First-principles data

Ni2FeTi3P6O24 (space group R3) by r²SCAN+U → average Bader volume of Ni 10.3 Å³, average Bader volume of Fe 9.1 Å³, average Bader volume of Ti 6.8 Å³, average Bader volume of P 2.8 Å³, average Bader volume of O 15.0 Å³
Cr2CoSe3S (space group Cm) by r2SCAN meta-GGA → average Bader volume of Co 11.2 Å³, average Bader volume of Cr 10.2 Å³, average Bader volume of Se 24.6 Å³, average Bader volume of S 23.0 Å³
Cu2RhMg2 (space group R-3m) by r2SCAN meta-GGA → average Bader volume of Mg 5.5 Å³, average Bader volume of Rh 25.5 Å³, average Bader volume of Cu 17.4 Å³
Bi2AgSr2 (space group C2/m) by r²SCAN+rVV10 → average Bader volume of Sr 21.7 Å³, average Bader volume of Ag 26.8 Å³, average Bader volume of Bi 44.9 Å³
Ti2K5F12 (space group P1) by r²SCAN+U → average Bader volume of K 19.7 Å³, average Bader volume of Ti 7.2 Å³, average Bader volume of F 16.8 Å³
TlPd3O4 (space group Fm-3m) by r2SCAN meta-GGA → average Bader volume of Tl 21.5 Å³, average Bader volume of Pd 16.3 Å³, average Bader volume of O 10.2 Å³
Cu2Na3RbP2 (space group Pm) by r2SCAN meta-GGA → average Bader volume of Rb 26.1 Å³, average Bader volume of Na 10.8 Å³, average Bader volume of Cu 21.1 Å³, average Bader volume of P 38.3 Å³
RuCr2MnO8 (space group Cmmm) by r²SCAN+U → average Bader volume of Mn 6.7 Å³, average Bader volume of Cr 7.1 Å³, average Bader volume of Ru 9.8 Å³, average Bader volume of O 10.8 Å³
Cu3IrLa2 (space group Fmmm) by r2SCAN meta-GGA → average Bader volume of La 21.8 Å³, average Bader volume of Ir 27.0 Å³, average Bader volume of Cu 18.2 Å³
Bi2SnLa4Se (space group P2/m) by r²SCAN+rVV10 → average Bader volume of La 25.0 Å³, average Bader volume of Sn 44.5 Å³, average Bader volume of Bi 45.9 Å³, average Bader volume of Se 37.1 Å³
YNiGe3 (space group Cmmm) by r2SCAN meta-GGA → average Bader volume of Y 15.5 Å³, average Bader volume of Ni 14.3 Å³, average Bader volume of Ge 19.8 Å³
PtNi2Ta (space group I-4m2) by r2SCAN meta-GGA → average Bader volume of Ta 12.2 Å³, average Bader volume of Ni 11.4 Å³, average Bader volume of Pt 18.0 Å³